When BaPtGaSnGe (Amm2, #38) (SL with (m, n) = (2, 2)) is calculated with r²SCAN, the avg. distance from Ge to its 4 NNs is 2.679 Å. When SiGeO4 (P2221, #17) (SL with (m, n) = (4, 4)) is calculated with HSE06, the avg. distance from Ge to its 4 NNs is 1.732 Å.